Computed values

DD-r2SCANH predicts that nitrogen dioxide (NO2) (#2) (at 4.5 GPa) has a computed Eg^dir of 5.984 eV.
When unstrained TiO2 (anatase, I41/amd) is measured, the smallest direct gap is 3.5 eV. DFT (LDA) predicts that ramsdellite TiO2 (Pnma) (+1% biaxial strain in the (100) plane) has a computed Eg^dir of 2.533 eV.
hybrid DFT (HSE06) gives Pt2HfSe5Te (#8) a computed Eg^dir of 1.091 eV.
HSE06+D3 gives GeCl2Br2 (#15) (at 1.5 GPa) a computed Eg^dir of 4.705 eV.